Q: What does PBEsol give for the (100) surface of RbCaCl3 (P4/mbm) (11.1 Å film)?
A: The EA is 2.20 eV.

Task: estimate the HISS result for a 2D sheet of rhombohedral La₂GeI₂ (R3̄m) (3-layer).
Answer: EA 4.47 eV

Q: What does LDA give for a 2D sheet of orthorhombic SiTe (Cmc2₁) (2-layer)?
A: The EA is 4.20 eV.

Task: estimate the r2SCAN+D3(BJ)-ATM result for a (001)-oriented surface of orthorhombic ZrKF₅ (Immm) (thickness t = 9.1 Å).
Answer: EA 3.21 eV

Q: What does r²SCAN give for a (100)-oriented surface of tetragonal ordered Cd₀.₂₅Zn₀.₇₅O (I4̄2m) (thickness t = 11.7 Å)?
A: The EA is 6.05 eV.

Q: What does mBEEF give for the (010) surface of MgHg4SeTe4 (Imm2) (9.1 Å film)?
A: The EA is 4.69 eV.

Q: What does LDA give for a 2D sheet of monoclinic MgBrAt (C2/m) (1 ML)?
A: The EA is 3.18 eV.

Q: What does LDA give for a (010)-oriented surface of monoclinic Al₃Ga₂AsSb₄ (Cm) (thickness t = 8.6 Å)?
A: The EA is 4.28 eV.

Task: estimate the r²SCAN result for a (100)-oriented surface of tetragonal SnAg₂BeS₄ (I4̄2m) (thickness t = 10.5 Å).
Answer: EA 4.49 eV

Task: estimate the HSEsol result for a (010)-oriented surface of monoclinic Mg₃SeTe₂ (Cc) (thickness t = 20.0 Å).
Answer: EA 3.22 eV

Task: estimate the r²SCAN result for the (11-20) surface of NiAs-type BaO (P63/mmc) (7.5 Å film).
Answer: EA 0.50 eV
In the lab, BaO (Fm-3m) shows an electron affinity of 1 eV.

Task: estimate the r²SCAN result for a (110)-oriented surface of monoclinic BiSrO₂Br (P2₁/m) (thickness t = 10.8 Å).
Answer: EA 2.58 eV

Task: estimate the PBEsol result for a (110)-oriented surface of tetragonal CdSiP₂ (I4̄2d) (thickness t = 6.0 Å).
Answer: EA 4.82 eV

Q: What does LDA give for a sheet of CaO4Cl2?
A: The EA is 2.10 eV.

Q: What does PBEsol give for a (110) thin film of GaCuTe₂ (roughly 8 Å in thickness, outermost Te sites occupied by S)?
A: The EA is 4.06 eV.

Task: estimate the PBEsol result for a (001)-oriented surface of monoclinic Pb₆MgS₇ (C2/m) (thickness t = 9.1 Å).
Answer: EA 3.42 eV

Task: estimate the HISS result for a (001)-oriented surface of orthorhombic InCa₃N₃ (Cmcm) (thickness t = 10.0 Å).
Answer: EA 2.70 eV

Task: estimate the PBEsol+D3(BJ) result for a (001)-oriented surface of orthorhombic PbBa₂F₆ (Immm) (thickness t = 19.2 Å).
Answer: EA 0.68 eV

Task: estimate the PBEsol result for a (110)-oriented surface of cubic TiCaF₆ (Fm3̄m) (thickness t = 11.6 Å).
Answer: EA 4.87 eV

Q: What does PBEsol give for a (100)-oriented surface of monoclinic ordered AlP₀.₆As₀.₄ (C2) (thickness t = 13.2 Å)?
A: The EA is 4.77 eV.

Q: What does PBEsol give for a (112̄0)-oriented surface of rhombohedral AgCl (R3m) (thickness t = 4.2 Å)?
A: The EA is 3.97 eV.
As measured, AgCl (Fm-3m) has an electron affinity of 3 eV.

Task: estimate the HSE06 result for a 2D sheet of GeO.
Answer: EA 2.56 eV

Q: What does r2SCAN+D4 give for a (010)-oriented surface of monoclinic Cd₂Rb₂OSe₂ (C2/m) (thickness t = 6.4 Å)?
A: The EA is 2.72 eV.

Q: What does mTASK give for a (001)-oriented surface of orthorhombic ZnSi₂O₅ (Cmcm) (thickness t = 14.6 Å)?
A: The EA is 2.00 eV.

Q: What does r²SCAN give for a (112̄0)-oriented surface of rhombohedral AlCdSbSe (R3m) (thickness t = 19.5 Å)?
A: The EA is 4.05 eV.

Task: estimate the r²SCAN result for a (112̄0)-oriented surface of rhombohedral SnMgO₃ (R3c) (thickness t = 5.3 Å).
Answer: EA 4.75 eV

Q: What does HISS give for the (100) surface of KLiS (P4/nmm) (12.8 Å film)?
A: The EA is 1.23 eV.

Q: What does HSE06 give for a (010)-oriented surface of monoclinic Ga₂HgSe₂ (C2/m) (thickness t = 7.5 Å)?
A: The EA is 3.67 eV.

Q: What does HSE06 give for the (010) surface of Cs2AgCl7 (I4/mmm) (15.1 Å film)?
A: The EA is 5.82 eV.

Task: estimate the r²SCAN result for the (001) surface of alpha-GaBr2 (Pnna) (10.0 Å film).
Answer: EA 3.31 eV

Task: estimate the LDA result for a (110)-oriented surface of tetragonal ordered Ga₀.₂Al₀.₈N (I4/m) (thickness t = 18.3 Å).
Answer: EA 2.87 eV

Task: estimate the rVV10 result for a sheet of Pd2S3 (Pmmn) (2 layers).
Answer: EA 4.90 eV